DFT results

| compound | case | functional | remark | formation-energy standard deviation over sites beside voids, charge 0, dissociated as 2 OH [eV] | standard deviation over near-void sites of the q = 0 formation energy, molecularly incorporated [eV] |
|---|---|---|---|---|---|
| one incorporated water molecule, molecular or as an OH pair, in amorphous In-Ga-O with atomic ratio In:Ga = 2:1 | n-type conditions (E_F at the CBM), referenced to water vapour | r²SCAN | a learned potential made the glass; not checked against measurements, and a related check on crystals missed; without dispersion | 0.37 | 0.53 |